DFT results

Compound; Symmetry; Method; Enthalpy of mixing ΔH_mix from the P6/mmm end members AlB2 and GaB2 [meV/atom]
ordered Al0.75Ga0.25B2; Fmmm; PET-OMAD-S (machine-learned potential); 19.26